We ran evGW0@PBEsol on ordered Cu2ZnSiSe2.5S1.5 (space group P1, No. 1) ([001], [100] shear strain component = +4.5%) and found that its computed band gap is 1.78 eV.
We ran MACE-MPA-0 (machine-learned potential) on Sr2RuZnO6 (space group C2/m, No. 12) and found that its shear modulus (Hill average) is 32.47 GPa, its Young's modulus (Hill average) is 89.62 GPa, its Poisson's ratio (Hill average) is 0.380, its longitudinal speed of sound in a polycrystal is 5.436 km/s, its transverse speed of sound in a polycrystal is 2.391 km/s and its elastic Debye temperature is 343.6 K.
When Ga2Se2Te (space group I41md, No. 109) (+3% biaxial strain parallel to (100)) is calculated with HSE, the computed band gap is 2.33 eV.
We ran PBEsol on HSE06 bands + spin-orbit coupling on Sc2Se2Te (space group Immm, No. 71) (at p = 1 GPa) and found that its electron mobility at 300 K (mean over directions) is 62.34 cm²/(V s) and its hole mobility at 300 K (mean over directions) is 227.6 cm²/(V s).
When MgInZr8Cu2 (space group I4/mmm, No. 139) is calculated with PET-OMat-S (machine-learned potential), the volume is 21.1 Å³ per atom.
We ran r²SCAN on ordered MgSi0.75Ge0.25N2 (space group P1, No. 1) (under uniaxial strain of +1.2% in the [010] direction) and found that its volume is 10.9 Å³ per atom.
We ran HSE on K2Tl3InCl6 (space group C2, No. 5) and found that its computed band gap is 3.61 eV.
We ran AM05 on PbMgSnSe3 (space group Imm2, No. 44) and found that its volume is 26.0 Å³ per atom.